DFT results

aluminum arsenite (space group R$\bar{3}$) (scheme: MBD-FI, parts: layers) was studied in HSE06+MBD-FI (on r²SCAN+rVV10's structures), where its exfoliation energy E$_{exf}$ from HSE06 with the MBD-FI dispersion correction equals 9.7 meV/Å².
Nb2NiS5 (space group Cmcm) (scheme: MBD-FI, parts: layers) was studied in HSE06+MBD-FI (on r²SCAN+rVV10's structures), where its exfoliation energy E$_{exf}$ from HSE06 with the MBD-FI dispersion correction equals 17.6 meV/Å².